r2SCAN+rVV10 run on otherwise uncovered Si₀.₅Ge₀.₅(001)-2×1, commensurate with the silicon lattice at −2.0% strain, reaction GeH2* → GeH* + H* (decomposition of an adsorbed fragment; the group's H moves to a surface Ge atom that is bonded to its site) bridging neighbouring atoms of two dimers in one row (Si and Si), lateral cell area of 2.36 nm² (remark: a state with two lone dangling bonds may have a lower, spin-polarized form; one random arrangement of the alloy; other bonds change too) finished: length of the newly formed H-Ge bond in the product = 1.54 Å
r2SCAN+rVV10 run on otherwise clean Ge(001)-2×1, strained by +1.5% in its plane, reaction BH2* → BH* + H* (decomposition of an adsorbed fragment; the group's H moves to a surface Ge atom that is three or more bonds from its site, and its B atom bonds to a surface Ge atom that is bonded to its site) at the two atoms of one dimer (Ge-BH2 and Ge-H), 2.64 nm² cell (remark: the surface rearranged as it relaxed) finished: length of the newly formed H-Ge bond in the product = 1.55 Å, length of the newly formed B-Ge bond in the product = 2.03 Å